DFT results

GeSiC₂ [No. 40], (100) surface, 10.6 Å film / hybrid DFT (HSE06) / WF 5.0 eV
PtIrYSi₂ [No. 129], (100) surface, 8.2 Å film / optB88-vdW / WF 4.6 eV
VAu [P21/m], (010) surface, 5.5 Å film / HSEsol+SOC / WF 4.3 eV
FeCaPN [No. 129] / DFT (r2SCAN) / cell length a 3.646 Å / c lattice constant 8.009 Å / density 4.394 g/cm3 / nearest-neighbor distance averaged over all atoms 1.960 Å / mean nearest-neighbour (NN) separation for nitrogen 1.647 Å
BiIn [No. 129] / hybrid DFT (HSE06) / density of states N(E) averaged over approximately E_F ± 0.4 eV 0.271 states/eV per atom
ScMg₄Se₅ [No. 139] / DFT-PBEsol / mean atomic volume 20 Å³/atom
AlAuNiZr, (10-10)-oriented film, about 11 Å thick / DFT (r2SCAN) / WF 3.8 eV
Ba2FeGe2O7 [P-421m] / hybrid DFT (HSE06) (remark: doubtful) / calculated largest energy gap near the Fermi level 2.195 eV
Ga₂Al₁₆Rh₁₅Ir₃ [No. 12], far pair / SG4 (remark: doubtful: it includes the strain energy of another functional's geometry) / E_int of the pair (< 0 for attraction) 0.003 eV
NiZnMg₂F₈ [No. 2] / DFT (LDA) / maximum spin magnetic moment on a single atom 1.636 μB
Hf₃Lu₄O₁₂ [No. 2], S atom occupying an O lattice site (site 6 of 6), 1 in 24 / hybrid DFT (HSE06) / cell length a 6.271 Å / unit-cell edge length b 6.265 Å / c lattice constant 6.630 Å / average of the 4 shortest interatomic distances from the doping site 2.511 Å / change in cell volume per atom 2.699 %
CdAg₂SiS₄ [No. 121] / DFT-PBEsol / reciprocal of the direction-averaged inverse hole effective mass 0.877 m0 / Hill-averaged shear modulus G_H 18.32 GPa / E_VRH 50.48 GPa / elastic stiffness constant C11 84.95 GPa / elastic stiffness constant C12 61.91 GPa